Simulation summary

Hartree-Fock predicts that the magnesium sodium indium selenide Mg2NaInSe4 (Cm, No. 8) has a volume per atom of 29.7 A^3/atom.
DFT-LDA predicts that In3AlN3P (P3m1, No. 156) has a volume per atom of 16.1 A^3/atom.
hybrid DFT (HSE06) gives GaAl2P2Sb (Imm2, No. 44) an E_form of -0.47 eV atom⁻¹.
DFT (r2SCAN) predicts that Hf3Sn intermetallic (P63/mmc, No. 194) (remark: without LO-TO splitting) has a maximum zone-center phonon frequency (no LO-TO splitting) of 162 cm-1.
DFT (PBEsol) predicts that K2HfRuO6 (Fm-3m) (remark: doubtful) has a lowest Γ-point phonon frequency excluding acoustic modes (imaginary reported as negative) of 155.1 cm-1.
DFT (r2SCAN) gives ordered Hf0.2Zr0.8Se2 (P-3m1, No. 164) a calculated Eg (direct) of 1.343 eV.
DFT (PBEsol) predicts that ordered Cd0.75Hg0.25S0.5Se0.5 (R3m, No. 160) has an elastic constant C44 of 13.67 GPa, a Hill-averaged Poisson ratio of 0.370, a polycrystalline longitudinal sound velocity of 3.602 km s⁻¹, a transverse acoustic velocity vT in polycrystalline form of 1.635 km s⁻¹ and a Debye temperature from elastic constants of 183.9 K.
PET-OMat-S (machine-learned potential) gives Cd2HgSeTe2 (Cm, No. 8) (+2.25% [001]/[010] shear strain) a lowest Γ-point phonon frequency excluding acoustic modes (imaginary reported as negative) of 26.87 cm-1.
vdW-DF3-opt2 predicts that V6Pd2CuAu (Amm2) has a D(E) averaged from about 0.2 eV below to about 0.2 eV above EF of 0.851 states/eV per atom.
MACE-MPA-0 (machine-learned potential) predicts that the calcium mercury oxide Ca4HgO5 (I4/m, No. 87) (with the lattice vectors of Cd4HgO5) (remark: without LO-TO splitting) has a maximum zone-center phonon frequency (no LO-TO splitting) of 377 cm-1.
DFT-LDA gives Zn6STe5 (C222, No. 21) (remark: doubtful: it includes the strain energy of another functional's geometry) an E_form of -0.44 eV atom⁻¹.
PET-OMAD-S (machine-learned potential) predicts that Mg6Ir2Rh (P-3m1) has a lowest Γ-point phonon frequency excluding acoustic modes (imaginary reported as negative) of 65.18 cm-1.
DFT (PBEsol) predicts that Cs2TeS2 (Cmc21, No. 36) has an E_form of -0.88 eV atom⁻¹.
r2SCAN+D3(BJ) predicts that Hf2ZrSe2Te4 (P3m1) (+1.6% uniaxial strain along [11-20], other dimensions held) has a D(E) averaged from about 0.2 eV below to about 0.2 eV above EF of 0.137 states/eV per atom, an E_strain of 2.147 meV atom⁻¹ and a longitudinal stress in uniaxial tension (+) or compression (−) of 1.482 GPa.
PET-OMat-S (machine-learned potential) gives ordered Ca2SiSe0.5S3.5 (Pm, No. 6) an E_form of -1.48 eV atom⁻¹.
HSE12s gives Nb2CoIr intermetallic (P4/mmm, No. 123) a D(E) averaged from about 0.4 eV below to about 0.4 eV above EF of 0.800 states/eV per atom, a maximum zone-centre phonon frequency ω_max of the modelled cell of 273.8 cm-1 and a mixing energy relative to NbIr and NbCo in the P4/mmm structure of -12.89 meV atom⁻¹.
r2SCAN+rVV10 predicts that the lithium lead iridium hydride LiPbIrH6 (F-43m, No. 216) has a volume per atom of 10.6 A^3/atom.
r2SCAN+rVV10+SOC predicts that PtTeF2 (P21/m, No. 11) has a calculated energy gap of 1.10 eV.
DFT (r2SCAN) predicts that Ir3Co intermetallic (Pm-3m, No. 221) (with the lattice vectors of Ir3Rh) (remark: doubtful) has an average Fermi velocity of 4.005 10⁵ m/s.
DFT (r2SCAN) gives Al7P3As4 (R3m, No. 160) an average electron effective mass of 0.33 m0.
DFT (PBEsol) predicts that PbGe2Br6 (C2/m, No. 12) (remark: doubtful: it relaxed to a cell whose proportions differ from the given one's by over 8%) has an E_form of -0.76 eV atom⁻¹.
hybrid DFT (HSE06) predicts that Nb3Zn intermetallic (Pm-3n, No. 223) has a D(E) averaged from about 0.2 eV below to about 0.2 eV above EF of 0.787 states/eV per atom.
DFT (PBEsol) gives BaMg2AgAl intermetallic (I4mm, No. 107) an E_form of -0.16 eV atom⁻¹.
HSE06+D3 predicts that H2HgNCl (Pmma, No. 51) (uniaxially strained by -1% along [010]) (remark: without LO-TO splitting) has a maximum zone-center phonon frequency (no LO-TO splitting) of 3404 cm-1.
DFT (r2SCAN) predicts that the hafnium palladium silver silicide HfPdAgSi2 (I-4m2, No. 119) (with the lattice vectors of HfPdCuSi2) has a ρab (phonon-limited, 300 K) of 19.05 micro-ohm cm, a c-axis ρe-ph at room temperature of 15.49 micro-ohm cm, a dimensionless electron–phonon coupling λel-ph of 0.345 and a mean free path le of conduction electrons at room temperature of 8.931 nm.
hybrid DFT (HSE06) predicts that rock-salt barium oxide (+3% [001]/[110] shear strain) has a calculated energy gap of 3.32 eV. Experiment gives unstrained BaO (Fm-3m) a band gap of 4.2 eV (single crystal).
SevenNet-0 (machine-learned potential) predicts that Ag2CuAsSe4 (I-4, No. 82) has an elastic constant C44 of 8.97 GPa, a Hill-averaged Poisson ratio of 0.427, a polycrystalline longitudinal sound velocity of 3.181 km s⁻¹, a transverse acoustic velocity vT in polycrystalline form of 1.135 km s⁻¹ and a Debye temperature from elastic constants of 130.9 K.
DFT (r2SCAN) predicts that Al3AsSb2 (P3m1) (-0.8% biaxial strain in the (0001) plane) has a lowest Γ-point phonon frequency excluding acoustic modes (imaginary reported as negative) of 50.21 cm-1, a directionally averaged lattice thermal conductivity κL at room temperature of 39.90 W/(m·K), a phonon thermal conductivity perpendicular to the c-axis at room temperature of 42.53 W/(m·K), a c-axis phonon thermal conductivity κph at room temperature of 34.65 W/(m·K) and an isotropic average of the lattice thermal conductivity tensor at room temperature in the absence of isotopic disorder of 40.87 W/(m·K).
DFT (PBEsol) gives the vanadium molybdenum oxide V2MoO8 (Cmm2, No. 35) (+2% isotropic strain within the (001) plane) (remark: without LO-TO splitting) a maximum zone-center phonon frequency (no LO-TO splitting) of 936 cm-1.
DFT (r2SCAN) predicts that NaLi2Zr3Rh3Sn3 (Imm2) (at 6 GPa) (remark: without LO-TO splitting) has a maximum zone-center phonon frequency (no LO-TO splitting) of 411 cm-1.
DFT (r2SCAN) predicts that PtMn intermetallic (R-3m, No. 166) (remark: not the ground state; doubtful) has a theoretical density of 15.87 g/cm3, a mean nearest-neighbour distance of 2.500 Å, a lattice parameter a of 2.653 Å, a lattice parameter c of 25.76 Å and a mean distance d_avg of the 12 nearest atoms from the Pt site of 2.717 Å.
hybrid DFT (HSE06) gives Ge3BiGaTe6 (R3m, No. 160) a calculated energy gap of 0.00 eV.